SrIn2P2 (P21/m) by r²SCAN+rVV10 -> ΔHf -0.7 eV per atom
Sc8NiGa3 (P63mc) by r2SCAN -> ΔHf -0.5 eV per atom
Ba2Pt3Zn5 (Ibam, No. 72) by r2SCAN -> ΔHf -0.6 eV per atom
Ce2Cs3S6U (C2/m, No. 12) by r²SCAN+rVV10 -> ΔHf -2.0 eV per atom
Al2MgZr (P4/mmm, No. 123) by r2SCAN -> ΔHf -0.4 eV per atom
Pt6AlGe (P4/mmm) by r2SCAN -> ΔHf -0.5 eV per atom
Al2Hf3Zn4 (C2/m, No. 12) by r2SCAN -> ΔHf -0.4 eV per atom
PdPtSb4 (P21/c, No. 14) by r2SCAN -> ΔHf -0.4 eV per atom